## CsCdBi (P4/nmm), +5.4% shear strain between [100] and [001]
HSE results
calculated band gap E<sub>g</sub>: 0.0 eV

## trigonal HgGaSTe (P-3m1, no. 164)
r²SCAN+D3(BJ) results
softest optical mode frequency at q = 0 (negative if unstable): 13.27 cm⁻¹